Simulation summary

Task: estimate the r2SCAN ΔSCF on r2SCAN+rVV10 geometries result for a surface Hf atom (bonded to 4 O, 2 F and H, and to C of the adsorbate; 1.0 Å below the adsorbate-free surface's top heavy atom) beside intact adsorbed ZnEt2 on fluorinated m-HfO2(001) with 7.6 bridging F/nm² (coverage 0.95 per nm²) (remark: its lab check passed, but had no case like this; one of several forms of this termination; the surface is metastable, as it has a lower form; less sure for a transition metal in a compound).
Answer: Hf 4f7/2 CLS relative to the substrate component 0.17 eV, ΔBE_initial(Hf 4f7/2) vs. substrate peak 0.08 eV and Hf 4f7/2 core-level shift from the substrate line (final-state part only) 0.09 eV